First-principles data

a collision-limit estimate on ωB97M-V//PBE0-D3(BJ) gives the gas-phase reaction SnBr → Sn + Br (remark: not checked against measurements; spin-orbit coupling is treated only roughly) a log10 of an upper bound on the high-pressure rate constant in s⁻¹ (200 °C) of -19.7, a log10 of an upper bound on the high-pressure rate constant in s⁻¹ (300 °C) of -13.8 and a log10 of an upper bound on the high-pressure rate constant in s⁻¹ (400 °C) of -9.7. a collision-limit estimate on ωB97M(2)//PBE0-D3(BJ) gives the gas-phase reaction CrF4 → CrF3 + F (remark: not checked against measurements) a log10 of an upper bound on the high-pressure rate constant in s⁻¹ (200 °C) of -24.7, a log10 of an upper bound on the high-pressure rate constant in s⁻¹ (300 °C) of -17.4 and a log10 of an upper bound on the high-pressure rate constant in s⁻¹ (400 °C) of -12.2. a collision-limit estimate on ωB97M-V//PBE0-D3(BJ) gives the gas-phase reaction Pt(CO)2 → Pt(CO) + CO (remark: not checked against measurements) a log10 of an upper bound on the high-pressure rate constant in s⁻¹ (200 °C) of -4.0, a log10 of an upper bound on the high-pressure rate constant in s⁻¹ (300 °C) of -0.3 and a log10 of an upper bound on the high-pressure rate constant in s⁻¹ (400 °C) of 2.3. a collision-limit estimate on CCSD(T)//PBE0-D3(BJ) predicts that the gas-phase reaction SiH3(SiCl3) → SiH3 + SiCl3 (remark: not checked against measurements) has a log10 of an upper bound on the high-pressure rate constant in s⁻¹ (200 °C) of -17.2, a log10 of an upper bound on the high-pressure rate constant in s⁻¹ (300 °C) of -11.0 and a log10 of an upper bound on the high-pressure rate constant in s⁻¹ (400 °C) of -6.6. a collision-limit estimate on CCSD(T)//PBE0-D3(BJ) gives the gas-phase reaction WO2(NH2)2 → WO2(NH2) + NH2 (remark: not checked against measurements) a log10 of an upper bound on the high-pressure rate constant in s⁻¹ (200 °C) of -26.4, a log10 of an upper bound on the high-pressure rate constant in s⁻¹ (300 °C) of -18.6 and a log10 of an upper bound on the high-pressure rate constant in s⁻¹ (400 °C) of -13.1. a collision-limit estimate on ωB97M-V//PBE0-D3(BJ) predicts that the gas-phase reaction Ni(C2Me2)(CO)3 → Ni(CO)3 + butyne (C2Me2: 2-butyne, butyne: 2-butyne) (remark: not checked against measurements) has a log10 of an upper bound on the high-pressure rate constant in s⁻¹ (200 °C) of 11.9 and a log10 of an upper bound on the high-pressure rate constant in s⁻¹ (300 °C) of 12.9. a collision-limit estimate on CCSD(T)//PBE0-D3(BJ) predicts that the gas-phase reaction Al(SMe)3 → Al(SMe)2 + SMe (remark: not checked against measurements) has a log10 of an upper bound on the high-pressure rate constant in s⁻¹ (200 °C) of -21.0, a log10 of an upper bound on the high-pressure rate constant in s⁻¹ (300 °C) of -13.9 and a log10 of an upper bound on the high-pressure rate constant in s⁻¹ (400 °C) of -8.9. a collision-limit estimate on ωB97M-V//PBE0-D3(BJ) predicts that the gas-phase reaction GeH3Et → GeH3 + Et (remark: not checked against measurements) has a log10 of an upper bound on the high-pressure rate constant in s⁻¹ (200 °C) of -14.9, a log10 of an upper bound on the high-pressure rate constant in s⁻¹ (300 °C) of -9.0 and a log10 of an upper bound on the high-pressure rate constant in s⁻¹ (400 °C) of -4.9.